Calculated properties

YSc2InN (P4/mmm) was studied in r2SCAN, where its volume per atom equals 19.3 Å3/atom.

Within PET-OMat-S (machine-learned potential), CsRb<sub>2</sub>KH<sub>4</sub> (Cmmm) is found to have a volume per atom of 27.8 Å3/atom.

rhombohedral AlAsB$_3$N$_3$ (No. 160) was studied in r²SCAN+rVV10, where its volume per atom equals 8.9 Å3/atom.

Within LDA, tetragonal CuGaMg (No. 107) is found to have a volume per atom of 14.9 Å3/atom.

Mg3Zn2S5 (I-4m2) was studied in SevenNet-l3i5 (machine-learned potential), where its volume per atom equals 21.9 Å3/atom.

Within GFN1-xTB (tight binding), rhombohedral HgPb$_3$Se$_3$Te (No. 160) is found to have a volume per atom of 29.3 Å3/atom.

tetragonal In$_6$NbSc$_4$Ti (No. 139) was studied in r2SCAN, where its volume per atom equals 21.1 Å3/atom.

Within PBEsol, rhombohedral As$_2$Ga$_4$InP$_3$ (No. 160) (+1.5% uniaxial strain along [11-20]) is found to have a volume per atom of 22.3 Å3/atom.